| Formula | Symmetry | experiment | Theory | Θ_D (elastic) [K] |
|---|---|---|---|---|
| Li2CdSiSe2Te2 | Fmm2 | - | PBEsol | 186.0 |
| ScTeH | #187 | - | HSE06 | 413.4 |
| Rb2ZrF4Cl2 | C2/m | - | PBEsol | 185.1 |
| TiTa₂ZrB₄ | #25 | - | PBEsol | 643.0 |
| NbTa₂ | #139 | - | LDA | 256.2 |
| ZnAu₃ | #123 | - | PBEsol | 154.7 |
| InY2Ag | P4/mmm | - | vdW-DF3-opt1 | 244.9 |
| Ru₂GaV | #123 | - | PBEsol | 459.7 |
| AgCuHgSiS4 | I-4 | - | PBEsol | 254.3 |
| Hg₂Mg₂S₃Te | #65 | - | HSE06 | 260.6 |
| CuAu-ordered InCuS₂ | - | InCuS2 (I-42d): Debye temperature = 264 K (bulk) | r²SCAN | 290.0 |
| Al₂ZrGe | #139 | - | PBEsol | 477.7 |
| L12 PdNi₃ | - | - | rVV10 | 418.0 |
| In2Al2PSb3 | R3m | - | HSE06 | 261.0 |
| V4CN3 | Cmm2 | - | PBEsol | 1003 |
| VTiN | #123 | - | PBEsol | 589.4 |
| Ba4SbP | Cmcm | - | HSE06 | 154.2 |
| AlAsO4 | Cmmm | - | r²SCAN | 893.2 |
| CrCu5 | Cmmm | - | PET-OMat-S (machine-learned potential) | 351.5 |
| Nb₂Sc₅O₁₂ | #12 | - | PBEsol | 443.7 |
| AlInB₂P₄ | #6 | - | PET-OMat-S (machine-learned potential) | 515.0 |
| MgSr₂TeO₆ | #12 | - | PBEsol | 427.8 |
| YBaSe₂F | #123 | - | BEEF-vdW | 273.8 |
| BaTiAs2O8 | C2/m | - | PBEsol | 395.9 |
| TaLaCa₂Se₆ | #148 | - | PBEsol | 232.0 |
| B₅N₃P₂ | #44 | - | PBEsol | 1362 |
| GaAg₂BS₄ | #82 | - | r²SCAN | 264.6 |
| MgV2S4 | C2/m | - | PBEsol | 490.4 |
| IrPd | P-6m2 | - | PBEsol | 310.7 |
| Sc5GaN6 | P2/m | - | PBEsol | 813.4 |
| PdNi₅B₆ | #8 | - | PBEsol | 517.3 |
| GaLa₂Te | #166 | - | PBEsol | 196.3 |